DFT results

TaNi2P2, (11-20)-oriented film, about 15 Å thick (on the ordered crystal's own axes), with Pt for the outermost Ni by r2SCAN -> workfunction 4.95 eV